Computed values

| Formula | Space group | Case | Functional | Result |
|---|---|---|---|---|
| PbPdPt2O6 | Cmmm | - | r2SCAN | crystallographic density Dx 10.59 g/cc; average distance from each atom to its closest neighbor 2.063 Å; cell parameter a 7.367 Å; cell length b 10.55 Å; cell length c 3.228 Å; average distance from the Pb site to its 8 nearest neighbors 2.540 Å |
| Ga2Al2Cr3 | Cmmm | - | PBEsol | crystallographic density Dx 6.103 g/cc; average distance from each atom to its closest neighbor 2.553 Å; cell parameter a 3.821 Å; cell length b 18.45 Å; cell length c 2.697 Å; average distance from the Ga site to its 2 nearest neighbors 2.450 Å |
| Ru3V | P6_3/mmc | - | r2SCAN | crystallographic density Dx 10.90 g/cc; average distance from each atom to its closest neighbor 2.615 Å; cell parameter a 5.428 Å; cell length c 4.228 Å; average distance from the Ru site to its 12 nearest neighbors 2.675 Å |
| Sn3Tl5 | P4/mmm | - | r2SCAN | crystallographic density Dx 9.689 g/cc; average distance from each atom to its closest neighbor 3.328 Å; cell parameter a 3.328 Å; cell length c 21.33 Å; average distance from the Tl site to its 12 nearest neighbors 3.507 Å |
| cubic VSrO3 | Pm-3m | +1% [110] uniaxial strain | PBEsol | crystallographic density Dx 5.548 g/cc; average distance from each atom to its closest neighbor 2.066 Å; minimum first-shell coordination distance d_min of O 1.903 Å; maximum first-shell bond length around oxygen 1.915 Å; ⟨ε⊥⟩ -0.258 % |
| Pt3Rh | Pm-3m | under biaxial strain of +2.4% in the (001) plane | r2SCAN | crystallographic density Dx 18.86 g/cc; average distance from each atom to its closest neighbor 2.754 Å; minimum first-shell coordination distance d_min of Pt 2.754 Å; maximum first-shell bond length around platinum 2.828 Å; out-of-plane strain ε⊥ for the (001) orientation -3.066 % |
| Cr3Si-type PtV3 | - | under biaxial strain of -2% in the (001) plane | r2SCAN | crystallographic density Dx 10.82 g/cc; average distance from each atom to its closest neighbor 2.424 Å; minimum first-shell coordination distance d_min of Pt 2.629 Å; maximum first-shell bond length around platinum 2.689 Å; out-of-plane strain ε⊥ for the (001) orientation 1.330 % |
| Ru2CuIr2Co2 | Pm | - | r2SCAN | crystallographic density Dx 14.03 g/cc; average distance from each atom to its closest neighbor 2.539 Å; cell parameter a 4.602 Å; cell length b 2.663 Å; cell length c 14.89 Å; conventional unit cell angle β 95.33 degrees |
| SnTl2BeTe4 | Fmm2 | - | r2SCAN | crystallographic density Dx 6.855 g/cc; average distance from each atom to its closest neighbor 2.783 Å; cell parameter a 12.13 Å; cell length b 12.20 Å; cell length c 20.57 Å; average distance from the Sn site to its 4 nearest neighbors 2.779 Å |
| Al3Mg3Ti2 | Pmmm | - | r2SCAN | crystallographic density Dx 2.964 g/cc; average distance from each atom to its closest neighbor 2.859 Å; cell parameter a 4.109 Å; cell length b 4.202 Å; cell length c 8.098 Å; average distance from the Mg site to its 12 nearest neighbors 2.924 Å |
| ordered PbSnSe0.5S1.5 | I4/mmm | - | r2SCAN | crystallographic density Dx 6.511 g/cc; average distance from each atom to its closest neighbor 2.951 Å; cell parameter a 5.950 Å; cell length c 11.91 Å; average distance from the Pb site to its 6 nearest neighbors 2.977 Å |
| Pd2Cu3Ni2 | R3m | - | r2SCAN | crystallographic density Dx 9.975 g/cc; average distance from each atom to its closest neighbor 2.518 Å; cell parameter a 2.627 Å; cell length c 43.54 Å; average distance from the Cu site to its 12 nearest neighbors 2.595 Å |